Computed values

| crystal | space group | system | functional | remark | spin density integrated over the atom's Voronoi cell [electrons] |
|---|---|---|---|---|---|
| 4H-SiC | P63mc, hexagonal | F atom occupying a C lattice site paired with a vanadium atom occupying a Si lattice site, 4H polytype, charge 0, spin 1, on the hexagonal site of Si and the quasi-cubic site of C, about Cs symmetry, nucleus: F with 1 Si at 1.65 Å and 1 V at 1.95 Å, part of the defect, 1.95 Å from the atom with the most spin | DD-PBE0 on HSE06 geometries | - | 0.049 |
| monoclinic HfO2 | - | In atom occupying a Hf lattice site paired with interstitial Li, charge -1, spin 1/2, about C1 symmetry, nucleus: Hf with 7 O at 2.04 to 2.24 Å, 3.31 Å from the atom with the most spin | DD-PBE0 on HSE06 geometries | this charge is never the stable one | 0.033 |